Computed values

With r2SCAN, we obtain for Zn2HfO4 (space group Imma) an a-axis length of 5.986 angstrom, a b lattice parameter of 6.266 angstrom and a unit cell dimension c of 8.745 angstrom.
Calculations on the (110) surface plane of MgSc2Ir (space group P4/mmm) (4.4 Å film) with r2SCAN+SOC yield a calculated electronic band gap of 0.00 eV.